Calculated properties

[rev-vdW-DF2] Cs5PtTe [R3m, rhombohedral]: ΔEf = -0.42 eV atom⁻¹
[r2SCAN+rVV10] pre-perovskite PbTiO3(110) surface [I4/m, tetragonal]: surface energy σ = 0.56 J/m²